Computed values

mBJ run on cubic SrTiO3 (Pm-3m), Ta(Ti) defect, 1/7 substitution (remark: doubtful) finished: total magnetic moment per cell = 0.384 μ_B, largest local spin magnetic moment μ_spin = 0.060 μ_B